Simulation summary

Compound & Space group & System & Theory & Remark & Surface energy [J/m2] \\
\hline
Cd5Se2Te3 & Imm2 & (100) surface, 6.7 Å film & DFT (PBEsol) & - & 0.31 \\
trigonal Bi2UO6 & P-3m1, #164 & (11-20) surface, thickness t = 7.7 Å & SOGGA & doubtful: it includes the strain energy of another functional's geometry & 0.62 \\
tetragonal ZnSrBa2 & P4mm, #99 & (110) surface, thickness t = 5.7 Å & DFT (PBEsol) & - & 0.40 \\
rhombohedral InZnAsSe & R3m, #160 & (11-20) surface, thickness t = 16.7 Å & r2SCAN meta-GGA & - & 0.45 \\
Rh4CoAl5 & P4/mmm & (110) surface, 8.3 Å film & r2SCAN meta-GGA & - & 2.10 \\
trigonal AlPd3Sc2 & P-3m1, #164 & (10-10) surface, thickness t = 11.7 Å & r²SCAN+D3(BJ) & - & 1.91 \\
α-Cu2BaS2 & - & (001) surface, thickness t = 10.2 Å & DFT-LDA & doubtful: it includes the strain energy of another functional's geometry & 0.92 \\
tetragonal Pd5Fe3 & P4/mmm, #123 & (110) surface, thickness t = 7.6 Å & r2SCAN meta-GGA & doubtful: it includes the strain energy of another functional's geometry & 1.85 \\